isolated slab with 6 metal-atom layers built from bulk antipolar Pbca ZrO2 in the (001) orientation, orientation indexed to a 10.1 × 5.3 × 5.1 Å cell, clean slab, 1 substitutional Ge at Zr sites in each 53 Å² lateral cell, dopants one cation layer below the surface by LDA on r²SCAN+rVV10 geometries (remark: not checked against measurements) => ΔE_sol(Ge) (rutile GeO2 in, monoclinic ZrO2 out) 0.593 eV per Ge, ΔE_vac(doped) − ΔE_vac(undoped) with ΔE_vac taken as dopant-side face minus far face 0.89 eV